First-principles data

Crystal  Space group  System  Theory  Remark  Result
tetragonal Pt2Si  I4/mmm  Sn replacing Pt (Sn(Pt)), 1/16 substitution  r2SCAN+rVV10  -  DOS within ~0.4 eV of EF 0.351 states/eV per atom
cubic BaCuAs  P2_13  -  DFT-PBEsol  -  lowest q = 0 optical phonon frequency ν_opt (minus sign if imaginary) 65.64 cm-1
HfTe  P4/nmm  -  rVV10  -  formation energy per atom -0.59 eV per atom
rhombohedral ZnInAsSe  R3m  (11-20) surface plane, 8.3 Å thick film  HISS  -  E_vac − E_VBM 6.03 eV
wurtzite-derived BeSiN2  -  (010) surface plane, 11.5 Å thick film  rSCAN  -  E_vac − E_VBM 6.67 eV
orthorhombic ScCuSnS3  Cmc2_1  -  HSE12  -  calculated band-gap energy 2.29 eV
orthorhombic WVO4  Pmn2_1  (010) surface plane, 9.4 Å thick film  DFT (r2SCAN)  -  average nearest-neighbour interatomic distance 1.885 Å; separation of the film's two opposite outermost atomic planes 9.238 Å
SrCaTi2O6  I-42m  neutral O vacancy (site 2 of 2), 40-atom cell  DFT (r2SCAN)  doubtful: the moment doesn't fit the electron count, so bands are partly filled on this k-mesh  total spin moment ms of the cell 1.778 Bohr magnetons; largest atomic spin magnetic moment 0.190 Bohr magnetons